DFT results

formula & space group & case & theory & result & observed \\
\hline
La4PtNi2Pd & Pmm2 & - & HSE12s & mean atomic volume 24.5 Å^3/atom & - \\
Cu2SiSe3 & Cm & Imm2 order & DFT-PBEsol & energy relative to the Cc ordering 5.364 meV per atom & - \\
ErOs2 & Fd-3m & - & PET-OMat-S (machine-learned potential) & ΔH_f -0.31 eV per atom & - \\
ilmenite cadmium metastannate & R-3 & R-3 ordering, 25% unlike pairs & hybrid DFT (HSE06) & computed bandgap energy 2.79 eV & CdSnO3 (ilmenite, R-3): band gap = 3.07 eV \\
Ta7Ge & Pm-3 & at the lattice parameters of V7Ge & r²SCAN+rVV10 & DOS near E_F (about ±0.2 eV) 0.725 states/eV per atom & - \\
K4CuAgSbBi & Cm & under uniaxial strain of +1% in the [001] direction & DFT-PBEsol & mean atomic volume 33.2 Å^3/atom & - \\
C2H10N2OSe3W & P2_1/c & - & DFT (LDA) & hole effective mass (harmonic mean over directions) 3.284 m₀ & - \\
Fe2Cr3O12 & P2_1/c & at the lattice parameters of Fe2Se3O12 & CHGNet 0.3.0 (machine-learned potential) & wavenumber of the lowest-lying optical phonon at the Brillouin zone centre (negative if imaginary) 31.75 cm^-1 & - \\